Within r2SCAN, TiCoCuGa [F-43m] (at 4 GPa) is found to have a lowest zone-centre optic mode frequency (negative when imaginary) of 136.5 cm^-1. rhombohedral Ga7AlSb8 [R3m] was studied in PBEsol, where its cell volume per atom equals 28.6 Å³ per atom.